Calculated properties

compound  method  remark  result
BaMg/a-SiO2  r²SCAN  a learned potential made the glass  effective gate work function φm,eff 2.75 eV; work function of the metal surface exposed by separating the interface 2.29 eV
Pt/a-Al2O3  r²SCAN  a learned potential made the glass; this method failed a lab check: effective work function on HfO₂  effective gate work function φm,eff 5.49 eV
Ca3Be/a-HfSiO4  r²SCAN  a learned potential made the glass; this method failed a lab check: effective work function on HfO₂  effective gate work function φm,eff 3.62 eV
ReZr/a-SiO2  r²SCAN  a learned potential made the glass  effective gate work function φm,eff 3.65 eV; work function of the metal surface exposed by separating the interface 3.17 eV; unrelaxed interfacial separation energy per unit area 2.84 J/m2
Re3Ti/a-ZrO2  r²SCAN  a learned potential made the glass; this method failed a lab check: effective work function on HfO₂  effective gate work function φm,eff 4.03 eV
Pt3Os/a-Al2O3  r²SCAN  a learned potential made the glass; this method failed a lab check: effective work function on HfO₂  effective gate work function φm,eff 5.18 eV
Au3Pt/a-Al2O3  r²SCAN  a learned potential made the glass; this method failed a lab check: effective work function on HfO₂  effective gate work function φm,eff 5.20 eV
Mg3Au on amorphous HfO2  r²SCAN  a learned potential made the glass; this method failed a lab check: effective work function on HfO₂  effective gate work function φm,eff 3.36 eV
BaSb on amorphous SiO2  r²SCAN  a learned potential made the glass  effective gate work function φm,eff 2.88 eV; work function of the metal surface exposed by separating the interface 2.23 eV; unrelaxed interfacial separation energy per unit area 1.09 J/m2
Rh3Al on amorphous ZrO2  r²SCAN  a learned potential made the glass; this method failed a lab check: effective work function on HfO₂  effective gate work function φm,eff 4.43 eV
TaSi3/a-HfO2  r²SCAN  a learned potential made the glass; this method failed a lab check: effective work function on HfO₂  effective gate work function φm,eff 3.98 eV
Mg3Ba on amorphous HfO2  r²SCAN  a learned potential made the glass; this method failed a lab check: effective work function on HfO₂  effective gate work function φm,eff 3.19 eV
Au3Hf/a-ZrO2  r²SCAN  a learned potential made the glass; this method failed a lab check: effective work function on HfO₂  effective gate work function φm,eff 4.08 eV
TaN/a-ZrO2  r²SCAN  a learned potential made the glass; this method failed a lab check: effective work function on HfO₂  effective gate work function φm,eff 3.81 eV
BaY on amorphous HfO2  r²SCAN  a learned potential made the glass; this method failed a lab check: effective work function on HfO₂  effective gate work function φm,eff 3.28 eV
Au3Ir on amorphous Al2O3  r²SCAN  a learned potential made the glass; this method failed a lab check: effective work function on HfO₂  effective gate work function φm,eff 5.08 eV
Al3Pt on amorphous HfSiO4  r²SCAN  a learned potential made the glass; this method failed a lab check: effective work function on HfO₂  effective gate work function φm,eff 4.00 eV